Computed values

Crystal & Symmetry & System & Theory & E$_{vac}$ − E$_{F}$ [eV] \\
\hline
AlSc$_{4}$Zn$_{3}$(11-20) surface & R-3m, No. 166 & 7.0 Å thick layer & PBEsol & 3.99 \\
AuY & - & (100) thin film, thickness: approx. 11 Å & BEEF-vdW & 3.53 \\
Rh$_{5}$TiZn$_{2}$(100) surface & I4/mmm, No. 139 & 7.8 Å thick layer & LDA & 4.84 \\
CoCu3Al4 & P4/mmm & (110) surface, 4.1 Å film & r²SCAN+rVV10 & 4.68 \\